Calculated properties

the Si dangling bond backed by N_2O, with added H, in the interface region of Si2N2O on a Si(001) substrate (depth in a-Si2N2O = 3.4 Å, relative to interface 2) was studied in DFT (r2SCAN) (remark: one site in one model; a lower structure may be missing; not checked against measurements), where its binding energy of H relative to an interstitial H 4.5 Å into the amorphous Si2N2O, EF at midgap of Si (positive = bound) equals -0.28 eV and its H binding energy (positive if bound) relative to interstitial H 4.5 Å into amorphous Si2N2O, Fermi level at the CBM of Si equals 0.48 eV.